Calculations on the etch step *Pt + *F → PtF(g) (the Pt is an adatom, and takes F from the terrace) on F-covered Pt(111) (0.9 F atoms per nm² on the terrace) (lateral cell area of 1.07 nm²) with r²SCAN+rVV10 (remark: its electronic state is in doubt; the saddle may be that of another motion) yield a q_Bader(Pt, reacting atom) at the TS of 0.00 e and a q_Bader(F, reacting atom) at the TS of -0.61 e.